{"compound": "α-cristobalite SiO₂(101) slab with 4.9 Si-bound CH₃ per nm² of surface", "system": "C atom (in C5H8O2; bonded to 2 C and O) of reacted acetylacetone (enol) (turned into C6H11O2 (with CH3 from the slab, on Si)), θ = 0.61 nm⁻²", "method": "HSE06 ΔSCF on r2SCAN+rVV10 geometries", "remark": "not checked against measurements; other products may be lower", "ΔE_b(C 1s) relative to the C site in an isolated Hacac molecule bonded to O and 2 C (non-H neighbors at 1.25, 1.43 and 1.50 Å) [eV]": -1.94}
{"compound": "gas-phase reaction Si(NMe2)3(OSiH3) → Si(NMe2)2(OSiH3) + NMe2", "method": "ωB97M(2)//PBE0-D3(BJ)", "remark": "not checked against measurements", "enthalpy of bond dissociation at 298 K [kJ/mol]": 426.4}
{"compound": "F–H bond cleavage in adsorbed HF on Ir(111), leaving F* and H*", "method": "harmonic transition-state theory on optB88-vdW//rev-vdW-DF2", "remark": "the same calculation in rev-vdW-DF2 missed its lab check on barriers", "log10 of the forward rate constant in s⁻¹ at 200 °C": 6.7, "log10 of the forward rate constant in s⁻¹ at 300 °C": 7.5, "log10 of the forward rate constant in s⁻¹ at 400 °C": 8.0, "300 °C reverse rate constant per site at unit coverages, log10(k/s⁻¹)": 7.8, "log10 of the reactive sticking probability at 300 °C": -4.4}
{"compound": "amorphous SiC:H with a hydrogen content of 42 at.% (simulation cell Si₄₀C₄₄H₆₀)", "system": "reaction Si-H + HF → Si-F + H2 of one molecule with one Si-H bond, at one 1.49 Å bond picked for a low transition state, with the attacked Si bonded to H at 1.49, C at 1.86, C at 1.90 and C at 1.92 Å, and the leaving H to 1 Si, in the product", "method": "r2SCAN+rVV10", "remark": "the glass is a bond-switching model", "separation between the Si under attack and the incoming molecule's F [Å]": 1.62}
{"compound": "perovskite CaTiO3", "system": "(110) film at +2% biaxial strain, space group Pna21, pseudocubic axes a ≤ b, single domain at 0 K and fixed strain", "method": "DFT (PBEsol)", "remark": "the same calculation in r2SCAN+rVV10 missed its lab check; the cell is polar, so this may be a frozen ferroelectric's response; r2SCAN+rVV10 overestimates undoped CaTiO3's permittivity", "lowest principal static k-value": 66.8, "second-largest principal static dielectric constant": 224, "max. principal static k-value": 226}
{"compound": "α-trisilicon tetranitride", "system": "point defect Pᵢ, using elemental reference phases for the atomic chemical potentials", "method": "r2SCAN with HSE06 band edges", "remark": "a lower state may be missing; not checked against measurements", "defect formation energy E^f for a mid-gap Fermi level [eV]": 5.35, "equilibrium charge state for a mid-gap Fermi level [e]": 0.00}
{"compound": "the aqueous cleavage of the Si-Br bond of SiH(SiH3)2-Br (a cluster model of silicon after a halogen's etch) by F⁻", "system": "3 further explicit waters, etchant at 1 mol/L, associative path", "method": "ωB97M-V/SMD//B3LYP-D4", "remark": "this method missed its lab check; rough, as its top isn't a saddle", "ΔE‡_elec(gas) contribution to ΔG‡ (25 °C) [kJ/mol]": -66.4, "continuum solvation correction ΔΔG_solv to the free-energy barrier at 25 °C [kJ/mol]": 37.6, "ΔZPVE term in ΔG‡ (25 °C) [kJ/mol]": 6.6, "thermal correction to ΔH‡ at 25 °C (ZPE not included) [kJ/mol]": 0.4, "entropy term (-TΔS) of the free energy barrier at 25 °C [kJ/mol]": 54.1}
{"compound": "titanium(III) nitride (TiN)", "space_group": "Fm3̄m", "system": "freestanding [111]-oriented nanowire, 0.79 nm in diameter,, 38 atoms/cell, cell formula Ti₁₉N₁₉, 300 K, I ∥ wire axis", "method": "r2SCAN meta-GGA", "remark": "not checked against measurements; magnetic here, unlike the bulk, perhaps spuriously; very sensitive to the Fermi level; the k-mesh may miscount a channel", "ballistic Landauer conductance at μ − E_F = -0.2 eV [G₀]": 2.12, "ballistic Landauer conductance at μ − E_F = -0.1 eV [G₀]": 1.83, "ballistic Landauer conductance at μ − E_F = +0.1 eV [G₀]": 0.773, "ballistic Landauer conductance at μ − E_F = +0.2 eV [G₀]": 1.69}
{"compound": "amorphous InGaZnO₄", "system": "Zn atom (neighbours O at 1.92, 2.00 and 2.01 Å; H at 1.75 Å; nearest metal In at 2.96 Å; 1.75 Å from the defect) at interstitial H (charge -1; as H on metal; nearest metals Zn at 1.7 Å, In at 2.1 Å, Zn at 2.9 Å, Ga at 3.0 Å and In at 3.2 Å)", "method": "HSE06 ΔSCF on r2SCAN geometries", "remark": "not checked against measurements; a learned potential made the glass; usually not the lowest form at this charge; includes a lasting rearrangement of the glass; without the cell's charged background, about 0.2 eV higher per unit of positive charge", "ΔE_B(Zn 2p) with respect to the pristine-film Zn average [eV]": 0.16}
{"compound": "non-polar orthorhombic (Pbcn) HfO2 with uncompensated vacancies on 3.12% of the O sites", "system": "Hf₃₂O₆₂ supercell in its lowest-energy orientation, clamped to the 0% biaxially strained (001) plane of the polar phase", "method": "DFT (PBEsol)", "remark": "not checked against measurements", "ΔE vs. polar Pca21 film [meV per formula unit]": 105.3}
{"compound": "ferroelectric orthorhombic hafnium(IV) oxide", "system": "point defect Re_Hf, using elemental reference phases for the atomic chemical potentials", "method": "rev-vdW-DF2 with HSE06 band edges", "remark": "not checked against measurements", "defect formation energy E^f for a mid-gap Fermi level [eV]": 7.94, "equilibrium charge state for a mid-gap Fermi level [e]": 1}
{"compound": "gaseous TiCl3(O2CH)⁻", "system": "doublet, anion of: trichloro(formato)titanium", "method": "ωB97X-D3(BJ)", "zero-point vibrational energy [eV]": 0.742, "lowest harmonic vibrational frequency [cm-1]": 45, "highest vibrational frequency in the harmonic approximation [cm-1]": 3024}